First-principles data

Calculations on CdZnS₂ in Pm with GGA-PBEsol yield a calculated bandgap energy of 1.3 eV. With B3LYP, we obtain for Sc₂GaAlS₆ in R3 (ε_[0001] = -1%, uniaxial) a calculated bandgap energy of 2.8 eV. Calculations on Ti₂S₃O in Amm2 (ε_[010] = +0.8%, uniaxial) with GGA-PBEsol yield a calculated bandgap energy of 0.0 eV. With HSE06@PBE, we obtain for HfZrO4 in Cmmm (+3% uniaxial strain along [001]) a calculated bandgap energy of 5.5 eV. Calculations on CdHgSSe in P3m1 (-2% (0001) biaxial strain) with B3LYP yield a calculated bandgap energy of 1.0 eV. Calculations on In₂AlGaS₆ in P1 with PBE0@PBE yield a calculated bandgap energy of 3.3 eV. Calculations on Sn₄Ge₃Si₅ in Cm (+2% (010) biaxial strain) with r²SCAN yield a calculated bandgap energy of 0.0 eV. With HSE06@PBE, we obtain for periclase (magnesium oxide) (-2.4% (111) biaxial strain) a calculated bandgap energy of 6.6 eV. Experimentally, unstrained MgO (magnesia, Fm-3m) has a band gap of 7.8 eV.